Simulation summary

[r2SCAN+D3(BJ)] La8Sb5Te in I-4, neutral V_Sb center (site 1 of 2), periodic cell with 28 atoms: density of electronic states g(E) within roughly 0.4 eV on either side of the Fermi level = 0.963 states/eV per atom
[mBEEF] Ba2SrAu6 in P-31m, neutral Sr-on-Ba antisite, 27-atom cell (remark: doubtful: the average over energy may be far from the value at the Fermi level itself, and can even change the other way): density of electronic states g(E) within roughly 0.4 eV on either side of the Fermi level = 0.336 states/eV per atom
[r2SCAN meta-GGA] ordered Hf0.125Ti1.875ZnN in P3m1: density of electronic states g(E) within roughly 0.4 eV on either side of the Fermi level = 0.483 states/eV per atom
[HSE06 hybrid DFT] WTi2VC4 in R-3m, neutral C vacancy (next to 3 Ti and 3 V), 32-atom cell: density of electronic states g(E) within roughly 0.4 eV on either side of the Fermi level = 0.305 states/eV per atom